{"formula": "tetragonal PRhSm", "sg": "I4₁md", "xc": "DFT-HSE06", "calculated bandgap energy [eV]": 0.00}
{"formula": "trigonal Cu₂GeSb₂Sr", "sg": "P-3m1", "case": "(0001) biaxial strain, ε = -2%", "xc": "optB88-vdW", "calculated bandgap energy [eV]": 0.00}